One Ar atom in amorphous SiO2 (low density) (min.-energy site, 1 cell, d(center–nearest atom) = 3.52 Å in pristine glass, min. contact d(Ar···O) = 3.52 Å) was studied in r2SCAN on r2SCAN+rVV10 geometries (remark: not checked against measurements; the glass is a bond-switching model), where its solution energy (from the free gas, negative if bound) equals -0.08 eV.